Calculated properties

Crystal  Space group  Theory  Formation energy [eV/atom]
Al₃NiSi₂Sm₃  P6̄2m  DFT-r2SCAN  -0.73